First-principles data

At the PBEsol level, CaN₆ (P2₁/m, No. 11) shows a volume per atom of 13 Å³ per atom.

At the PBEsol level, Ta₈Ni₃Pt (I4/m, No. 87) shows a volume per atom of 16 Å³ per atom.

At the r2SCAN level, CrPd₃ (I4/mmm, No. 139) (at 7.5 GPa) shows a volume per atom of 14 Å³ per atom.

According to HSEsol, Ti4InN2S (P-6m2) (+1.2% biaxial strain in the (11-20) plane) has a volume per atom of 13 Å³ per atom.